DFT results

compound	symmetry	system	method	remark	result
indium arsenide (InAs)	F-43m, #216	Ga on In's site at the intrinsic stacking fault on (111), in the q = 0 charge state	PBEsol on rescaled r2SCAN geometries (VASP)	not checked against measurements	segregation energy (on the site nearest the fault plane, negative if bound) 0.017 eV; segregation energy (on the lowest site near the fault, negative if bound) 0.000 eV
Sc/Nb co-substituted Pca2₁ ZrO2 (Sc on 6.25% of cation sites, Nb on 6.25% of cation sites)	-	cell and ions relaxed to zero stress, single Zr28Sc2Nb2O64 SQS cell	LDA	not checked against measurements	lattice constant a 5.201 Å; lattice constant b 4.999 Å; lattice constant c 5.018 Å